Formula & Space group & Case & Functional & Remark & Result \\
\hline
cadmium mercury sulfide (Cd$_{2}$HgS$_{3}$) & Cm, No. 8 & Cd-site Cu (site 4 of 4), 1 of 12 replaced & OFR2 & doubtful & net spin moment of the cell 0.311 μB; largest spin moment on one atom 0.114 μB \\
silver lead manganese chloride (Ag$_{2}$PbMnCl$_{6}$) & R$\bar{3}$, No. 148 & (10$\bar{1}$0)-oriented surface, film thickness 7.7 Å & r2SCAN+rVV10 & doubtful: it includes the strain energy of another functional's geometry & surface energy 0.26 J/m2 \\